Simulation summary

| Crystal | Symmetry | System | Method | Remark | Result |
|---|---|---|---|---|---|
| Ga2Mo2C | P63/mmc | - | SOGGA | - | density of states within about 0.4 eV of the Fermi energy 0.432 states/eV per atom |
| Cu4Au2Pt3 | C2/m | (100) surface, film thickness 8.0 Å | EAM (force field) | - | surface energy γ 2.09 J m⁻² |
| CuNi2Ti | P4/mmm | (110) surface, film thickness 8.6 Å | r2SCAN+rVV10 | - | electron work function 4.70 eV |
| GaHg2AgTe4 | I-42m | Cd atom occupying a Hg lattice site (Cd_Hg), sublattice concentration 1/8 | BEEF-vdW | doubtful: it includes the strain energy of another functional's geometry | energy of substitution -0.80 eV |
| Al2GaIn2As5 | C2 | (100) surface, film thickness 13.9 Å | optB88-vdW | - | ionization potential 4.67 eV |
| Al2TaSr3O9 | P-3m1 | Ge atom occupying an Al lattice site (Ge_Al), sublattice concentration 1/6 | HSE06 | - | energy of substitution 1.14 eV |
| InFeHf2 | P4/mmm | (110) surface, film thickness 4.3 Å | HSE06 | - | electron work function 4.12 eV |
| VMoWSe6 | Cm | nanosheet, layer number N = 1 | HSE06+D3(BJ) | - | ionization potential 5.77 eV |
| SnZnAsSb | Cc | Ga atom occupying a Zn lattice site (Ga_Zn), sublattice concentration 1/8 | r²SCAN | - | calculated energy gap between occupied and unoccupied states 0.000 eV |
| AgSeO3 | P21/m | sheet, 2 layers | rVV10 | - | density of states within about 0.2 eV of the Fermi energy 0.667 states/eV per atom |
| Au3Ni3Te8 | R-3m | Bi atom occupying an Au lattice site (Bi_Au) (6-fold site), sublattice concentration 1/6 | optB86b-vdW | doubtful: it includes the strain energy of another functional's geometry | energy of substitution 0.31 eV |
| LiCO2 | P21/c | - | GGA-PBEsol | - | calculated widest band gap in the vicinity of the Fermi level 3.875 eV; calculated energy gap between occupied and unoccupied states 3.875 eV |
| Ni2Ti3Zr2 | C2/m | Ag atom occupying a Ni lattice site (Ag_Ni), sublattice concentration 1/8 | HSE06 | doubtful: it includes the strain energy of another functional's geometry | energy of substitution 1.70 eV |
| Hf4SiP | P4/mcc | Ta atom occupying a Hf lattice site (Ta_Hf), sublattice concentration 1/16 | v2-sregTM | - | density of states within about 0.4 eV of the Fermi energy 0.413 states/eV per atom |
| Zn4PdPt2 | I4/mmm | neutral Zn-on-Pt antisite defect (Zn_Pt), pure-element reservoirs, 28-atom supercell | OFR2 | doubtful: it includes the strain energy of another functional's geometry | formation enthalpy 1.32 eV |
| Sc2S | P4/nmm | - | PET-MAD-S 1.6 (machine-learned potential) | - | volume 20.5 Å³ per atom |
| Sc5SiSe4S | C2/m | - | GGA-PBEsol | - | calculated Eg 0.00 eV |
| Sc4Sr3O9 | R3 | Y atom occupying a Sr lattice site (Y_Sr) (site 3 of 3), sublattice concentration 1/6 | GGA-PBEsol | - | net spin magnetisation per cell 1 Bohr magnetons; maximum atom-resolved spin moment 0.071 Bohr magnetons |
| Al2Cu2Ag3 | R3m | (11-20) surface, film thickness 7.0 Å | r²SCAN | - | electron work function 4.27 eV |
| NiSiO3 | C2/c | neutral Ni vacancy (V_Ni) (4-fold site), 40-atom simulation cell | DD-RSH-CAM | - | calculated widest band gap in the vicinity of the Fermi level 4.811 eV; calculated energy gap between occupied and unoccupied states 4.811 eV; net spin magnetisation per cell 16 Bohr magnetons; maximum atom-resolved spin moment 2.467 Bohr magnetons |
| Zn | R-3m | - | r2SCAN+SOC | - | density of states within about 0.4 eV of the Fermi energy 0.243 states/eV per atom |
| Nb2Te3 | P21/m | (010) surface, film thickness 8.9 Å | r²SCAN | - | surface energy γ 0.69 J m⁻² |
| beta-Nb2C | P-31m | - | PBEsol+DMFT | - | largest lasting magnetic moment of any d shell in the paramagnetic regime 0.047 Bohr magnetons; maximum equal-time d-shell moment 1.692 Bohr magnetons; quasiparticle mass renormalization 1.087 |
| Ba3La4O9 | R3 | Y substituting for La (site 4 of 4), 1 in 8 | HSE06 | - | calculated widest band gap in the vicinity of the Fermi level 4.431 eV; calculated energy gap between occupied and unoccupied states 4.431 eV |
| TiNiLa2O6 | R-3 | - | r2SCAN+rVV10 | not the ground state; doubtful: it includes the strain energy of another functional's geometry | ΔHf -3.27 eV atom⁻¹ |
| Ba8Pt3S | R-3m | - | PET-OMAD-S (machine-learned potential) | - | compression modulus 21 GPa |
| La5Ru2Sn | Fmmm | Y substituting for La (4-fold site), 1 in 20 | GGA-PBEsol | - | a 11.17 Å; b 11.19 Å; lattice parameter c 13.95 Å; average distance from the impurity site to the 4 nearest atoms 3.039 Å; relative change in volume per atom -0.346 % |
| Ga4Pt4La3 | Immm | - | GGA-PBEsol | - | compression modulus 109 GPa |
| MnCrNb2 | Fm-3m | (110) surface, film thickness 10.8 Å | PBEsol+SOC | - | electron work function 4.60 eV |
| NiNaAsO4 | R-3 | Mo atom occupying an As lattice site (Mo_As), sublattice concentration 1/6 | HSE06 | - | a 4.998 Å; lattice parameter c 26.38 Å; average distance from the impurity site to the 4 nearest atoms 1.818 Å; relative change in volume per atom 1.270 % |
| KAuBr6 | P-1 | Sr substituting for K, 1 in 4 | r2SCAN+SOC | doubtful: it includes the strain energy of another functional's geometry | energy of substitution -1.92 eV |
| NiTaHfSi2 | C2/m | (010) surface, film thickness 5.7 Å | r2SCAN+rVV10 | - | electron work function 4.55 eV |